Computed values

RPBE ΔSCF on r2SCAN+rVV10 geometries predicts that a surface Mo atom (bonded to 10 Mo, and to C of the adsorbate; level with the adsorbate-free surface's top heavy atom) beside the adsorbed product of the step C5H5* → C5H4* + H* (earlier: Cp is adsorbed alone) on bare Mo(110) (coverage 0.89 per nm²) (remark: its lab check passed, but had no case like this; the product may have lower forms) has a Mo 3d5/2 core-level binding energy (CLBE, Fermi-level reference, aligned to one measured peak) of 227.65 eV and a Mo 3d5/2 binding energy shift relative to the substrate peak of -0.25 eV.